Within HISS+SOC, the (1 1 0) face of tetragonal MgY2Au (P4/mmm, tetragonal) (film 10.4 angstroms in thickness) is found to have a density of states within about 0.2 eV of the Fermi level of 0.598 states/eV per atom.
The (11-20) surface of SrCaRhGa (R3m) (10.6 Å film) was studied in r²SCAN, where its density of states within about 0.2 eV of the Fermi level equals 0.659 states/eV per atom.